We ran r2SCAN on Nb7Rh (space group R-3m) and found that its r2SCAN pairing gap variation over the Fermi surface, with spin-orbit correction if any is 36 %, its intrinsic London penetration depth from r²SCAN, with any correction for spin-orbit coupling is 41 nm, its clean-limit coherence length (r2SCAN, with any SOC correction) is 518 nm, its electron–phonon coupling constant times mean square phonon energy is 196 meV² and its Allen-Dynes logarithmic average frequency ωln (r2SCAN, any SOC correction included) is 18.3 meV.